GFN1-xTB (tight binding) predicts that ordered Zr0.25Ti0.75N (R-3m) (+3% biaxial strain in the (0001) plane) has an energy difference ΔE with respect to the unstrained lattice of 23.64 meV/atom and an average in-plane stress (tensile positive) of 11.46 GPa.
CHGNet 0.3.0+D3(BJ) (machine-learned potential) predicts that tetragonal perovskite strontium zirconate (-2.4% biaxial strain in the (001) plane) has an energy difference ΔE with respect to the unstrained lattice of 13.84 meV/atom and an average in-plane stress (tensile positive) of -6.681 GPa.
rev-vdW-DF2 predicts that PtSnSe4 (P2/c) (-1.6% uniaxial strain along [010]) has an energy difference ΔE with respect to the unstrained lattice of 1.841 meV/atom and a stress along the uniaxial loading direction (positive for tension) of -1.579 GPa.
EAM (force field) predicts that WMo (Cmme) (+1% biaxial strain in the (010) plane) has an energy difference ΔE with respect to the unstrained lattice of 4.864 meV/atom and an average in-plane stress (tensile positive) of 4.841 GPa.